the splitting of the Ge-H bond of the SiGe model compound GeH2(SiH3)-H by the F⁻ anion in water (direct reaction in 1 M etchant without forming an adduct, 3 extra explicit solvent waters) was studied in ωB97M-V/SMD//B3LYP-D4 (remark: this method missed its lab check; ωB97M-V's barriers for Ge and SiGe are far above those from measured etch rates), where its continuum solvation part of the Gibbs energy barrier at 25 °C equals 51.6 kJ/mol, its zero-point part of the Gibbs energy barrier at 25 °C equals -3.6 kJ/mol, its thermal enthalpy part of the Gibbs energy barrier at 25 °C equals -0.2 kJ/mol and its entropic (-TΔS) part of the Gibbs energy barrier at 25 °C equals 49.1 kJ/mol.